First-principles data

- CsRbThPbS4 [P2/m]: r²SCAN average nearest-neighbor distance around Rb (CN = 6) 3.363 Å, average nearest-neighbor distance around Cs (CN = 6) 3.534 Å
- Rb4AuICl2 [P2/m]: r²SCAN average nearest-neighbor distance around Rb (CN = 6) 3.455 Å